Computed values

Task: estimate the transition-state theory on HSE06-D3(BJ)//r²SCAN+rVV10 result for the reaction SiMe3(NMe2) → SiMe3* + NMe2* (opening one of the surface's Si-Si bonds; SiMe3(NMe2) = (dimethylamino)trimethylsilane) on Si(100)-(2×1), with one H on each dimer atom (1.18 nm² cell, gas at 10 Pa) (remark: r2SCAN+rVV10 missed its lab check on sticking probabilities; with estimated vibrations).
Answer: log10 of the first-order rate constant for reaction of the adsorbed species, in s⁻¹, at 250 °C -9.9

Task: estimate the transition-state theory on HSE06-D3(BJ)//r²SCAN+rVV10 result for the reaction Mo(CO)6 → Mo(CO)5* + CO at a full inhibitor layer of HCOOH (bound by HCOOH + NH2* → CHO2* + NH3; 4.3 per nm²) on amorphous Si₃N₄ surface with 4.3 NH₂ nm⁻² and 4.3 NH nm⁻² (1.16 nm² surface unit cell, gas-phase pressure of 10 Pa) (remark: not checked against measurements; an unconfirmed saddle; its edge-sharing tetrahedra may be unusually reactive; one patch of a glass that a learned potential made; the slab has a lower form; with estimated vibrations).
Answer: log10 of the first-order rate constant for reaction of the adsorbed species, in s⁻¹, at 250 °C -0.3

Task: estimate the transition-state theory on optB88-vdW//r²SCAN+rVV10 result for the reaction O-H* + HfCl4 → O-HfCl3* + HCl at a full inhibitor layer of butylphosphonic acid (bound by BuPO3H2 + OH* → PC4H10O3* + H2O; 3.4 per nm²) on amorphous SiO₂ with 4.1×10¹⁴ OH/cm² (1.45 nm² surface unit cell, gas-phase pressure of 10 Pa) (remark: not checked against measurements; an unconfirmed saddle; one patch of a glass that a learned potential made; the slab has a lower form; with estimated vibrations).
Answer: log10 of the first-order rate constant for reaction of the adsorbed species, in s⁻¹, at 250 °C -10.2

Task: estimate the transition-state theory on optB88-vdW//r²SCAN+rVV10 result for the reaction [C4H9S]* + Ru(EtCp)2 → EtCp* + [C4H9S]Ru(EtCp) (Ru(EtCp)2 = bis(ethylcyclopentadienyl)ruthenium) at a full inhibitor layer of butanethiol (bound by BuSH + OH* → C4H9S* + H2O; 5.7 per nm²) on wurtzite CoO(0001) with 5.7 bridging OH per nm² (a model of cobalt's native oxide) (1.40 nm² cell, gas at 10 Pa) (remark: not checked against measurements; a structure isn't fully relaxed; from a constrained structure, not a true saddle; this method nearly closes the oxide's gap; with estimated vibrations).
Answer: log10 of the first-order rate constant for reaction of the adsorbed species, in s⁻¹, at 250 °C -80.9

Task: estimate the transition-state theory on optB88-vdW//r²SCAN+rVV10 result for the reaction [C4H12NSi]* + Ru(tmm)(CO)3 → [C4H12NSi]Ru(tmm)(CO)2* + CO (Ru(tmm)(CO)3 = tricarbonyl(trimethylenemethane)ruthenium) at a full inhibitor layer of bis(dimethylamino)dimethylsilane (bound by SiMe2(NMe2)2 + H* → SiC4H12N* + C2H7N; 1.4 per nm²), less one molecule per cell, on Cu₂O(100) model of the Cu native oxide, with 5.6 bridging OH sites per nm² (1.43 nm² surface unit cell, gas-phase pressure of 10 Pa) (remark: not checked against measurements; an unconfirmed saddle; with estimated vibrations).
Answer: log10 of the first-order rate constant for reaction of the adsorbed species, in s⁻¹, at 250 °C -7.7

Task: estimate the transition-state theory on ωB97M-V//r²SCAN+rVV10 result for the reaction Ge-H* + SiMe3(NMe2) → Ge-SiMe3* + HNMe2 (SiMe3(NMe2) = (dimethylamino)trimethylsilane) on Si0.5Ge0.5(100), with OH on each dimer's Si and H on its Ge, on alternate sides of the row (1.22 nm² surface unit cell, gas-phase pressure of 10 Pa) (remark: r2SCAN+rVV10 missed its lab check on sticking probabilities; one random arrangement of the alloy; with estimated vibrations).
Answer: log10 of the first-order rate constant for reaction of the adsorbed species, in s⁻¹, at 250 °C -0.5

Task: estimate the transition-state theory on HSE06-D3(BJ)//r²SCAN+rVV10 result for the reaction [C2H3O2]* + TiCl4 → Cl* + [C2H3O2]TiCl3* at a full inhibitor layer of acetic acid (bound by AcOH + OH* → C2H3O2* + H2O; 4.1 per nm²), less one molecule per cell, on amorphous TiO₂ with 4.1×10¹⁴ OH/cm² (1.46 nm² surface unit cell, gas-phase pressure of 10 Pa) (remark: not checked against measurements; one patch of a glass that a learned potential made; with estimated vibrations).
Answer: log10 of the first-order rate constant for reaction of the adsorbed species, in s⁻¹, at 250 °C 1.3

Q: What does transition-state theory on rev-vdW-DF2//r²SCAN+rVV10 give for the reaction Ru(dmbd)(CO)3 → Ru(CO)3* + dmbd* (Ru(dmbd)(CO)3 = tricarbonyl(2,3-dimethylbutadiene)ruthenium) at a full inhibitor layer of ethanol (bound by EtOH → C2H5O* + ½ H2; 6.7 per nm²), less one molecule per cell, on bare TiN(100) (1.78 nm² cell, gas at 10 Pa) (remark: not checked against measurements; a structure isn't fully relaxed; from a constrained structure, not a true saddle; its electronic state is in doubt; with estimated vibrations)?
A: The log10 of the first-order rate constant for reaction of the adsorbed species, in s⁻¹, at 250 °C is -12.1.

Task: estimate the transition-state theory on optB88-vdW//r²SCAN+rVV10 result for the reaction Ru(dmbd)(CO)3 → Ru(CO)3* + dmbd* (Ru(dmbd)(CO)3 = tricarbonyl(2,3-dimethylbutadiene)ruthenium) at a full inhibitor layer of pyridine (bound by pyridine → C5H4N* + ½ H2; 4.7 per nm²) on bare Cu(111) slab (1.48 nm² surface unit cell, gas-phase pressure of 10 Pa) (remark: not checked against measurements; a surface atom is drawn up, over an unknown barrier; from a constrained structure, not a true saddle; with estimated vibrations).
Answer: log10 of the first-order rate constant for reaction of the adsorbed species, in s⁻¹, at 250 °C -21.5

Task: estimate the transition-state theory on ωB97M-V//r²SCAN+rVV10 result for the reaction Ru(tmm)(CO)3 → Ru(tmm)(CO)2* + CO (Ru(tmm)(CO)3 = tricarbonyl(trimethylenemethane)ruthenium) at a full inhibitor layer of ethanol (bound by EtOH + OH* → C2H5O* + H2O; 4.7 per nm²), less one molecule per cell, on amorphous Ta₂O₅ with 4.7×10¹⁴ OH/cm² (1.27 nm² surface unit cell, gas-phase pressure of 10 Pa) (remark: not checked against measurements; a higher saddle may lie on the way; from a constrained structure, not a true saddle; one patch of a glass that a learned potential made; the constraint may raise the top; the slab has a lower form; with estimated vibrations).
Answer: log10 of the first-order rate constant for reaction of the adsorbed species, in s⁻¹, at 250 °C -21.0

Q: What does transition-state theory on rev-vdW-DF2//r²SCAN+rVV10 give for the reaction WF6 → WF5* + F* at a full inhibitor layer of bis(dimethylamino)dimethylsilane (bound by SiMe2(NMe2)2 + H* → SiC4H12N* + C2H7N; 1.8 per nm²), less one molecule per cell, on amorphous Al₂O₃ with 7.2×10¹⁴ OH/cm² (1.11 nm² surface unit cell, gas-phase pressure of 10 Pa) (remark: not checked against measurements; from a constrained structure, not a true saddle; one patch of a glass that a learned potential made; other bonds change too; the slab has a lower form; the top may be a constrained point on the way into the layer; with estimated vibrations)?
A: The log10 of the first-order rate constant for reaction of the adsorbed species, in s⁻¹, at 400 °C is 7.9.

Task: estimate the transition-state theory on rev-vdW-DF2//r²SCAN+rVV10 result for the reaction HfCp(NMe2)3 → Hf(C5H5)(NMe2)2* + NMe2* (HfCp(NMe2)3 = (cyclopentadienyl)tris(dimethylamido)hafnium) at a full inhibitor layer of trimethylamine (bound by NMe3 → C3H8N* + ½ H2; 3.4 per nm²) on bare W(110) slab (1.48 nm² surface unit cell, gas-phase pressure of 10 Pa) (remark: not checked against measurements; from a constrained structure, not a true saddle; with estimated vibrations).
Answer: log10 of the first-order rate constant for reaction of the adsorbed species, in s⁻¹, at 250 °C -29.5